First-principles data

intermetallic La₃Mn₄Sn₄ [Immm, #71] by DFT-r2SCAN → principal plasma energy ratio ħω_p,mid/ħω_p,max 0.86, solar absorptance αs (flat surface) 49 %, light transmittance τv of a layer of thickness 200 nm under daylight illumination 0.00 %, localized surface plasmon resonance quality factor −ε1/ε2 at 555 nm 0.00, optical reflectance for 555 nm light 50 %, difference in reflectivity between polarization directions at a wavelength of 555 nm 4 points
Zr2NbGe2 [P4/mbm] by DFT-r2SCAN → principal plasma energy ratio ħω_p,mid/ħω_p,max 1, solar absorptance αs (flat surface) 48 %, light transmittance τv of a layer of thickness 10 nm under daylight illumination 29 %, localized surface plasmon resonance quality factor −ε1/ε2 at 633 nm 0.00, optical reflectance for 633 nm light 48 %, difference in reflectivity between polarization directions at a wavelength of 633 nm 9 points